First-principles data

Calculations on an unsupported nanowire of diameter 0.61 nm with its axis along [2-1-10], made of titanium in P6_3/mmc (5 atoms per repeat) with RPBE on rescaled r2SCAN geometries (remark: partly reconstructed from the ideal cut) yield a density of states at the Fermi level of 1.43 states/(eV atom).

Calculations on the second intermediate in the aqueous cleavage of the Si-N bond of Si(NH2)(OH)2-N(SiH3)2 (a cluster model of silicon nitride) by HF with H3PO4 (3 further explicit waters, etchant at 1 mol/L, its parts already together, associative path; at this point: adduct) with ωB97M-V/SMD//B3LYP-D4 yield a Si-N Wiberg bond order (bond to the leaving group) of 0.45, an intrinsic atomic orbital charge on the central Si of 1.89 e, an intrinsic atomic orbital charge on the leaving N of -1.10 e and a Si-F Wiberg bond order (new bond) of 0.59.

Calculations on an O atom (bonded to 1 In and 2 Ga; 3.77 Å from the defect) at interstitial H (charge -1; as a hydroxyl; nearest metals Zn at 2.4 Å, Ga at 2.6 Å, In at 2.7 Å, In at 2.8 Å and Ga at 3.0 Å) in amorphous In-Ga-Zn oxide (In:Ga:Zn = 2:3:1) with HSE06 on r2SCAN geometries (remark: such values missed their lab check; a learned potential made the glass; it may ionize in a larger cell; metals trap two of the electrons, and in HSE06 such forms are almost never as stable as charge +1) yield a quadrupole coupling C_Q of ¹⁷O of 5.37 MHz.

Calculations on a single Au adatom at an A step (with a square microfacet) of Pt(111) with PBEsol (remark: the same calculation in r2SCAN+rVV10 missed its lab check on barriers) yield a hopping barrier on the upper terrace of 0.186 eV, a hopping barrier along the step's foot of 0.561 eV, a barrier for descending the step by a hop, from its upper edge of 0.182 eV, a Ehrlich-Schwoebel barrier by a hop (descent saddle less terrace saddle) of -0.223 eV, a barrier for descending the step by exchange, from its upper edge of 0.681 eV and a Ehrlich-Schwoebel barrier by exchange (descent saddle less terrace saddle) of 0.277 eV.

With HSE06, we obtain for chlorine substituting for oxygen in amorphous indium gallium zinc oxide (In:Ga:Zn = 1:3:2) (at an O site originally bonded to Ga at 1.82 Å, Ga at 1.88 Å, Zn at 1.94 Å) (remark: a learned potential made the glass; not checked against measurements; one site in one model) a Fermi level, counted upwards from the conduction band minimum, at which the ion takes two electrons and parts into a neutral O vacancy and a distant ion (charge +1) of 0.10 eV.

Calculations on the Si adatom on Si-terminated MnP-type PdSi(001) (ideal cut, lowest-energy termination) with r²SCAN (remark: not checked against measurements; its lowest form is Si vacancy plus 2 × Si adatom; a lower path may exist; a lower form of the defect may exist; may depend on the cell's size; this ideal face wouldn't be stable in equilibrium; an unusually large prefactor, for which the harmonic approximation is untested) yield a Vineyard attempt frequency (across [010]) of 11000 THz.

With r2SCAN+rVV10, we obtain for polar orthorhombic (Pca21) Hf0.5Zr0.5O2 with Ga on 12.5% of the cation sites and compensating vacancies on 3.12% of the O sites ((111) film at +2% biaxial strain, one quasi-random Hf14Zr14Ga4O62 cell, uniform polarization reversal with oxygen crossing the cation planes, through Pbcm) (remark: the polar phase is strongly distorted; includes an atom's hop to another site) a volume per cation site (at the transition state) of 33.38 Å³ and a calculated band gap (at the transition state) of 4.1 eV.

Calculations on one impact of a neutral 50 eV Ar atom on Si(111) surface terminated by one H per top-layer Si, after replacement of 5.2 per nm² of the H by Cl (incident along the normal, on a line that passes 1.16 Å from Cl 2.0 Å above the top and 1.16 Å from Si 0.1 Å below the top, slab at 0 K) with RPBE on r2SCAN geometries (remark: not checked against measurements; a longer run might end differently; the slab is thin for this impact; one trajectory, not a mean) yield a lasting energy change (of the relaxed slab and whatever left it, at rest, over the untouched slab and the free projectile) of 10.57 eV.

Calculations on the F–Ca complex (F_O–Ca_Hf) in monoclinic hafnium oxide (charge 0, spin 1/2, on the O site with 3 Hf at a mean 2.08 Å, about C1 symmetry) with PBEsol on HSE06 geometries (remark: this charge is never the stable one) yield a net spin on all the Ca atoms of 0.01 electrons, a net spin on all the F atoms of 0.00 electrons, a net spin on all the Hf atoms of -0.01 electrons and a net spin on all the O atoms of 1.00 electrons.

With transition-state theory on HSE06-D3(BJ)//r2SCAN+rVV10, we obtain for the reaction O-Si(OEt)3* + H2O2 → O-Si(OEt)2(OOH)* + EtOH (co-reactant's ligand exchange; following O-H* + Si(OEt)4 → O-Si(OEt)3* + EtOH; the grafted Si is bonded to one O of the surface) on OH-terminated α-cristobalite SiO2(101) with 4.9 OH nm⁻² as single silanols (1.63 nm² cell) (remark: r2SCAN+rVV10 missed its lab check on barriers; a lower path may exist) a log10 of the rate constant of crossing the barrier in s⁻¹ (from the adsorbed state, 300 °C) of 1.6 and a log10 of the rate constant of crossing the barrier in s⁻¹ (from the adsorbed state, 400 °C) of 3.2.

Calculations on the aqueous equilibrium [Sn(NH2OH)(H2O)4]²⁺ ⇌ [Sn(NH2OH)(OH)(H2O)2]⁺ + H2O + H⁺ (ligand, in any protonation state: hydroxylamine) with ωB97M-V/SMD//B3LYP-D4 with 12 explicit outer waters plus a DLPNO-CCSD(T) correction found without them (remark: the same calculation in ωB97M-V/SMD missed its lab check; the method's mean absolute error on like measurements is 1.9 log units) yield a pKa at 25 °C of 0.8.

Calculations on the cleavage of the Ga–As bond by HF in water for the Ga(OH)2(H2O)-AsH2 cluster model of GaAs (no further explicit waters, etchant at 1 mol/L, a path on which the metal first binds the new group) with LC-ωPBE-D3(BJ)/SMD//B3LYP-D4 (remark: this method missed its lab check; includes the metal's uptake of water; the metal may hold too few waters) yield a Gibbs energy of the reactant complex relative to the separated reactants (25 °C) of -11.4 kJ/mol, a Gibbs energy of the first transition state relative to the separated reactants (Ga-F forms, Ga-O breaks and H transfer, 25 °C) of 22.9 kJ/mol, a Gibbs energy of the first intermediate relative to the separated reactants (with the bond whole and a new group other than water on the metal, 25 °C) of -36.2 kJ/mol, a Gibbs energy of the second transition state relative to the separated reactants (2 H transfers, 25 °C) of 36.1 kJ/mol, a Gibbs energy of the second intermediate relative to the separated reactants (with the bond whole and a new group other than water on the metal, 25 °C) of -29.8 kJ/mol and a Gibbs energy of the product complex relative to the separated reactants (25 °C) of -22.7 kJ/mol.

With transition-state theory on r2SCAN+rVV10, we obtain for the reaction F* + SiF3* → SiF4 (ligand's removal by a reducing agent's fragment; following SiF4 → SiF3* + F*; the grafted Si is bonded to one Co of the surface) on clean (0001) surface of Co (0.84 nm² cell) (remark: not checked against measurements) a log10 of the rate constant of crossing the barrier in s⁻¹ (100 °C) of 2.7, a log10 of the rate constant of crossing the barrier in s⁻¹ (200 °C) of 4.8, a log10 of the rate constant of crossing the barrier in s⁻¹ (300 °C) of 6.1 and a log10 of the rate constant of crossing the barrier in s⁻¹ (400 °C) of 7.1.

Calculations on migration of boron in the plane of the coincidence interface between Cu(111) and the N-terminated (111) face of TiN (matched at 4:3 surface cells, rotated by 30°, TiN strained by -2.4% and -2.4%) with RPBE (remark: the same calculation in r2SCAN missed its lab check; an idealized interface) yield an energy of the substitutional B above the most stable state of B there of 0.55 eV and an energy of the interstitial B above the most stable state of B there of 0.00 eV.

Calculations on the second intermediate for oxidative attack of aqueous H2O2 on the Ge-Se bond of the GeSe model cluster GeH2(OH)-SeGeH3 (3 further explicit waters, etchant at 1 mol/L, multistep oxidation; at this point: with the bond whole after the oxidant has split) with B3LYP-D4/C-PCM yield a Ge-Se distance (bond to the leaving group) of 2.477 Å.

Calculations on a dangling bond on an N atom bonded to two Si, near Si3N4/polar-GaN interfaces (5.3 Å into the amorphous Si3N4 from interface 1, the Ga face, (0001), of GaN against Si3N4) with HSE06 (remark: one site in one model; shallow levels aren't counted) yield a stable charge with the Fermi level at the VBM of GaN of 1 e and a stable charge with the Fermi level at the CBM of GaN of -1 e.

With ωB97X-D3(BJ), we obtain for the gas-phase ligand exchange SiBr4 + GeH4 → SiHBr3 + GeH3Br a Si-H distance (new bond in the first product) of 1.47 Å, a Si-H Mayer bond order (new bond in the first product) of 0.94, a Hirshfeld charge on the Si in the first product of 0.28 e, a Ge-Br distance (new bond in the second product) of 2.30 Å, a Ge-Br Mayer bond order (new bond in the second product) of 1.01 and a Hirshfeld charge on the Ge in the second product of 0.30 e.

With r²SCAN, we obtain for diffusion of the La_B-V_B complex in cubic boron arsenide in F-43m (path: the lowest for long-range travel, charge -3) (remark: not checked against measurements) a migration barrier at a hydrostatic volume change of -1.5% of 3.153 eV, a migration barrier at a hydrostatic volume change of +1.5% of 3.187 eV, a migration barrier at -2% biaxial strain in the (001) plane in the most favourable orientation of 3.012 eV, a migration barrier at +2% biaxial strain in the (001) plane in the most favourable orientation of 3.160 eV, a migration barrier at -1% strain under uniaxial stress along [110] in the most favourable orientation of 3.201 eV and a migration barrier at +1% strain under uniaxial stress along [110] in the most favourable orientation of 3.222 eV.

With HSE06 on r2SCAN+rVV10 geometries, we obtain for HfO2 + 6.25 at.% Gd (cation basis), orthorhombic Pbca, antipolar, with 1.56% of O sites empty to balance the dopant charge (clamped to the polar phase's (001) plane at 0% biaxial strain, in its own lowest orientation, one quasi-random Hf30Gd2O63 cell) (remark: not checked against measurements; 4f levels left out) a highest filled level relative to the polar Pca21 film's (aligned at the anions) of -0.11 eV and a lowest empty level relative to the polar Pca21 film's (aligned at the anions) of 0.59 eV.

With r²SCAN, we obtain for titanium dioxide in I4_1/amd (anatase structure, in tension along [001], other stresses relaxed) (remark: past the first instability in r2SCAN) a strain energy (at 17.5% tensile strain) of 106.3 meV/atom, a strain energy (at 20% tensile strain) of 133.8 meV/atom, a strain energy (at 22.5% tensile strain) of 161.7 meV/atom and a strain energy (at 25% tensile strain) of 189.1 meV/atom.

Calculations on the gas-phase abstraction Ta((CH3)3CN)(N(CH3)2)3 + CH3 → Ta(CH3C(CH2)(CH3)N)(N(CH3)2)3 + CH4 with ωB97X-D3(BJ) yield a reaction entropy at 298 K and 1 bar of 11.2 J/(mol K) and a zero-point contribution to the reaction enthalpy of 1.1 kJ/mol.

Calculations on an O atom (bonded to 1 In and 3 Ga at 1.86 to 2.45 Å) in a-InGaO (In:Ga = 1:2) (defect-free, quenched sample 5) with r2SCAN with semicore states (remark: such values missed their lab check; a learned potential made the glass; the sign means little, as η is near 1) yield a quadrupole coupling C_Q of ¹⁷O of -2.59 MHz.

Calculations on an O atom (neighbours Zn at 1.87 Å (which has 4 O), Zn at 1.90 Å (4 O), Zn at 1.92 Å (4 O); 3.44 Å from the defect) at an O vacancy holding one H (charge -1; as H on metal; the missing O was bonded to 3 In; nearest metals In at 1.8 Å, In at 2.0 Å, In at 3.0 Å, In at 3.5 Å and Zn at 3.5 Å) in a-InZnO (In:Zn = 2:1) with HSE06 on r2SCAN geometries (remark: such values missed their lab check; a learned potential made the glass; it may ionize in a larger cell; metals trap two of the electrons, and in HSE06 such forms are almost never as stable as charge +1; includes a lasting rearrangement of the glass) yield a quadrupole coupling C_Q of ¹⁷O of 4.62 MHz and a field-gradient asymmetry η of 0.64.

With ωB97X-D3(BJ), we obtain for the transition state of the gas-phase protolysis Ga(C2H5)2I + HI → Ga(C2H5)I2 + C2H6 (singlet path) a H-C distance (forming bond) of 1.63 Å and a H-C Mayer bond order (forming bond) of 0.19.

Calculations on the aq. reaction producing SiHF(ONH2)(SiH3) + SiH4 from SiHF(SiH3)2 + NH2OH (undissociated molecules at 1 mol/L in pure water, no explicit solvent) with ωB97M-V/C-PCM//B3LYP-D4 (remark: checked against only a few measurements) yield a Gibbs energy of reaction at 25 °C of -103.4 kJ/mol.

Calculations on the reaction Co(tmeda)Cl2* → CoCl2* + tmeda* on Si-terminated CoSi2(111) precovered with 2.7 N(CH3)2 per nm² (1.49 nm² cell, tmeda: tetramethylethylenediamine) with rev-vdW-DF2 (remark: this method missed its lab check on clean surfaces' barriers; the clean surface was searched harder than the layer; DFT didn't follow the whole path; it binds differently on the clean surface; further bonds break past the saddle) yield an energy of the transition state less that on the clean surface, both relative to the gas of 0.70 eV.

Calculations on an ordered monolayer of the phosphonic acid C18H39O3P (R-PO(OH)2 → RPO3H* + H*, R = octadecyl, H* on a surface anion) on bare RuO2(110) (2.55 molecules per nm², 1 per cell) with rev-vdW-DF2 (remark: not checked against measurements; r2SCAN+rVV10's magnetism here may be an artefact; without spin, though the layer may be magnetic) yield a reaction energy per molecule (from the uncoated surface and the gas, negative if favourable) of -4.95 eV and a reaction energy per area (from the uncoated surface and the gas, negative if favourable) of -12.6 eV/nm².

With RPBE ΔSCF on r2SCAN+rVV10 geometries, we obtain for a Si atom (bonded to 4 O, and to W of the surface) of intact adsorbed Si(OEt)4 on clean (110) surface of tungsten (coverage 0.88 per nm²) (remark: its lab check passed, but had no case like this; partly dissociated, with a bond stretched by over 18%; at best metastable, as a reacted form is lower) a core-level Si 2p3/2 binding energy (from the Fermi level, calibrated to one measured line) of 101.61 eV.

With HSE06, we obtain for substitutional Fe on the Hf site in hafnium silicate in I4_1/amd (in its lowest form at each charge) (remark: the supercell may bias an open shell's anisotropy; not checked against measurements) a lowest principal value of the elastic dipole (positive if it expands the crystal) (charge -1, Fermi level at the valence band top) of -4.7 eV, a middle principal value of the elastic dipole (positive if it expands the crystal) (charge -1, Fermi level at the valence band top) of -4.7 eV and a highest principal value of the elastic dipole (positive if it expands the crystal) (charge -1, Fermi level at the valence band top) of -0.4 eV.

Calculations on AlP (F-43m) with a substitutional cadmium concentration of 1.5×10²¹ cm⁻³ (6.25% of the aluminum sublattice) (periodic array of neutral dopants, at the undoped r2SCAN lattice, no spin-orbit coupling) with HSE06 on r2SCAN geometries (remark: not checked against measurements) yield a Fermi level below the valence band edge of 0.165 eV and a Fermi level below the conduction band edge of 2.316 eV.

With LDA on r2SCAN+rVV10 geometries, we obtain for an M-phase (P21/c) ZrO2 (111) film with 6 layers of metal ions and vacuum on both sides (bare, doped with 1 Sr for Zr and 1 O vacancy per 49 Å² cell, dopants in the outermost cation layer) (remark: the same calculation in r2SCAN+rVV10 missed its lab check) a segregation energy from the film's middle (negative if favorable) of -1.917 eV per Sr.

Calculations on the N–Ca complex (N_O–Ca_Zr) in baddeleyite (zirconia) (charge +1, at a 3-fold site of O, C1 symmetry, local vibrational mode: the only one, mainly a stretch of O-N) with r²SCAN (remark: its lab check passed, but had no case like this) yield a harmonic wavenumber of 1425 cm-1, a harmonic wavenumber (¹⁵N in place of ¹⁴N at the defect's N) of 1399 cm-1 and a harmonic wavenumber (¹⁸O in place of ¹⁶O at an O 1.25 Å from the defect's N) of 1388 cm-1.